DFT results

[DFT-PBE] hexagonal ScVPSb (P63mc), [0001]–[11-20] shear strain: +3.38% (remark: doubtful): DOS within ~0.2 eV of E_F = 0.337 states/eV per atom